Computed values

Sb4Se3Te3 [P-1], sheet, 1 layer
functional: PBE+D3(BJ)
ionization potential: 5.0 eV